compound & space group & case & method & remark & result \\
\hline
4H-carborundum & P6₃mc, no. 186 & beryllium–scandium defect pair (BeSi–ScSi), 4H polytype, charge -1, C1 symmetry, local vibrational mode: the only one, mostly of atoms other than the defect's Be, in a phonon gap & r²SCAN & the structure may be metastable in r2SCAN; the structure changed as it relaxed & share of the mode's kinetic energy (on a C 1.82 Å from the defect's Be) 0.39; share of the mode's kinetic energy (on a C 1.81 Å from the defect's Be) 0.13; share of the mode's kinetic energy (on the defect's Be) 0.07; share of the mode's kinetic energy (on a C 1.77 Å from the defect's Be) 0.02 \\
(101)-oriented alpha-cristobalite SiO₂ with 4.9 Q3 Si-OH surface sites per nm² & - & band of the Si-O stretch of OH bonded to Si (mixed with the motion of the slab's own bonds; bend of OH bonded to Si; the higher in wavenumber of 2 such; 4 modes per cell) at the reacting site after the step O-H* + MoCl5 → O-MoCl4* + HCl, lateral cell size 1.6 nm² & PBEsol & not checked against measurements; the product may have lower forms & infrared intensity (per cell, field normal to the surface) 490 km/mol \\
layered hexagonal (held flat) GaN with Lu on 33.3% of the cation sites & - & clamped to the wurtzite phase's (0001) plane at +1% biaxial strain, one quasi-random Ga32Lu16N48 cell & r2SCAN+rVV10 & not checked against measurements & lattice constant a 3.391 Å; lattice constant c 4.916 Å \\
In-Zn-O in the amorphous phase (In:Zn at. ratio 2:1) & - & O atom (bonded to 3 In and 1 Zn; 2.66 Å from the defect) at interstitial H (charge +1; as a hydroxyl; nearest metals Zn at 2.3 Å, In at 2.6 Å, In at 2.7 Å, In at 2.7 Å and In at 2.8 Å) & r²SCAN & such values missed their lab check; a learned potential made the glass; the structure isn't a minimum in HSE06 & quadrupole coupling C_Q of ¹⁷O 2.00 MHz; field-gradient asymmetry η 0.29 \\
gaseous SnMeBr2 & - & name: dibromo(methyl)tin & G0W0@ωB97X-D3(BJ)//ωB97X-D3(BJ) & not checked against measurements & binding energy of occupied level 1 (counted from the highest, with levels of like energy grouped) 8.7 eV; binding energy of occupied level 2 (counted from the highest, with levels of like energy grouped) 10.5 eV; binding energy of occupied level 3 (counted from the highest, with levels of like energy grouped) 10.7 eV; binding energy of occupied level 4 (counted from the highest, with levels of like energy grouped) 10.7 eV; binding energy of occupied level 5 (counted from the highest, with levels of like energy grouped) 11.0 eV; binding energy of occupied level 6 (counted from the highest, with levels of like energy grouped) 11.4 eV \\
inward diffusion of N at the ferromagnetic Co(0001) surface & - & the most weakly bound atom of an adsorbed layer of 4.2 N atoms/nm² (2 per cell), with the others left on the surface, from its most stable site up to 2.15 Å deep to that 2.15 to 4.3 Å deep & RPBE on rescaled rev-vdW-DF2 geometries & not checked against measurements & overall barrier (without zero-point energy) 1.35 eV \\
bare, unpassivated (100) TiN & - & C atom (bonded to 3 H and B, and to Ti of the surface; one of 2 alike) of intact adsorbed BMe3, adsorbate coverage of 0.86 per nm² & PBEsol ΔSCF on r2SCAN+rVV10 geometries & not checked against measurements; the hole is probably overscreened in this small cell & core-level C 1s binding-energy shift (relative to C bonded to 3 H and B in gaseous BMe3, after adding the adsorbate-free surface's work function) -2.47 eV \\
dissociation of adsorbed HfNCl into adsorbed HfCl and N on Hf/N-terminated HfN(100) & - & - & harmonic transition-state theory on rev-vdW-DF2 & this method missed its lab check on barriers & log10 of the forward rate constant in s⁻¹ (200 °C) -21.5; log10 of the forward rate constant in s⁻¹ (300 °C) -15.5; log10 of the forward rate constant in s⁻¹ (400 °C) -11.3; log10 of the backward rate constant in s⁻¹ (300 °C, per site at unit coverages) 9.9 \\
a-InGaZnO (In:Ga:Zn = 1:3:2) & - & O atom (bonded to 2 Ga and 2 Zn; 3.79 Å from the defect) at an O vacancy with one H 3.8 Å away (charge -1; as H on metal; the missing O was bonded to 3 Ga; the metals nearest to the vacant site are Ga at 1.4 Å, In at 2.1 Å, Zn at 2.4 Å, Ga at 3.3 Å and Ga at 3.4 Å) & r²SCAN & such values missed their lab check; a learned potential made the glass; metals trap two of the electrons, and in HSE06 such forms are almost never as stable as charge +1 & quadrupole coupling C_Q of ¹⁷O -2.36 MHz; field-gradient asymmetry η 0.58 \\
a-In₂O₃ & - & O atom (neighbours In at 2.15 Å (which has 6 O), In at 2.16 Å (5 O), In at 2.19 Å (5 O), In at 2.33 Å (4 O); 2.47 Å from the defect) at an O vacancy holding two H (charge 0; as two H on metals; the missing O was bonded to 4 In; nearest metals In at 2.0 Å, In at 2.2 Å, In at 2.3 Å, In at 2.4 Å and In at 3.3 Å) & LAK ΔSCF on r2SCAN geometries & not checked against measurements; a learned potential made the glass & core-level O 1s binding-energy shift (relative to its element's mean in the defect-free film) 0.00 eV \\
regular Si atom (as a self-trapping site) near the interface of SiO2 on Si3N4 & - & site with 1 N and 3 O neighbors in amorphous SiO₂, 0.8 Å away from interface 2 & r²SCAN & one site in one model; one charge is only metastable; the same calculation in HSE06 missed its lab check & transition level above valence band of amorphous Si3N4 (0/-1) 3.88 eV \\
In-Ga-O in the amorphous phase (In:Ga at. ratio 2:1) & - & In atom (with a share of the trapped electrons; neighbours O at 2.07, 2.19, 2.25 and 2.28 Å; nearest metal Ga at 2.68 Å; 1.69 Å from the defect) at an O vacancy (charge 0; the missing O was bonded to 2 In and 2 Ga; nearest metals In at 1.7 Å, Ga at 1.7 Å, In at 2.1 Å, Ga at 2.9 Å and Ga at 3.6 Å) & r²SCAN & not checked against measurements; a learned potential made the glass; includes a lasting rearrangement of the glass; with the core hole its sign may differ & initial-state In 1s binding-energy shift (relative to its element's mean in the defect-free film) 0.39 eV; initial-state In 1s binding-energy shift (relative to the same atom without the defect) 0.48 eV \\